Computed values

compound; symmetry; case; functional; remark; calculated band-gap energy [eV]; observed
orthorhombic ordered W0.25Mo0.75S2; No. 44; biaxial ε∥ = +1.2%, (010) plane; GFN1-xTB (tight binding); doubtful: it relaxed to a cell whose proportions differ from the given one's by over 8%; 0.8; -
hexagonal SnO2 (tin dioxide); No. 180; -; HSE06; -; 3.7; SnO2 (rutile, P42/mnm): band gap 3.6 eV (direct, low temperature)
rhombohedral ordered ScIn0.5Ga0.5O3; No. 146; -; LDA; -; 3.2; -
Cd4SiS6; Cc; -; AM05; -; 1.5; band gap 2.75 eV (monoclinic)
orthorhombic Ni7Pt2Fe3; No. 47; -; PBE; -; 0.0; -
trigonal ordered TlAlS0.5Se1.5; No. 156; -; revPBE; -; 0.7; -
cubic AsTe; No. 225; biaxial ε∥ = -0.5%, (111) plane; r2SCAN; -; 0.0; -
Ga2AlAs3; Imm2; -; HSE06@PBE; -; 1.4; -